Calculated properties

compound	symmetry	theory	smallest first-neighbour distance of scandium [Å]	maximum distance from Sc to its first-shell neighbors [Å]
Mo5Sc	No. 12	DFT (r2SCAN)	2.825	3.183
Rb2YScSe4	P2/m	DFT (r2SCAN)	2.767	2.782